Computed values

Formula, Space group, Method, Result
Rb2MoBrCl6, P1, r2SCAN+U+rVV10, nearest neighbours (Mo–Cl) 2.35 Å; nearest neighbours (Br–Cl) 2.94 Å; nearest neighbours (Rb–Cl) 3.27 Å
Cu6 Li7 O12, P-1, r2SCAN, nearest neighbours (Cu–O) 1.80 Å; nearest neighbours (Li–O) 1.88 Å
LaPd2Cu, R-3m, r2SCAN, nearest neighbours (Pd–Cu) 2.59 Å; nearest neighbours (La–Pd) 3.03 Å
Au1 Ir3 Y4, P4/mmm, r2SCAN, nearest neighbours (Y–Ir) 2.94 Å; nearest neighbours (Y–Au) 3.11 Å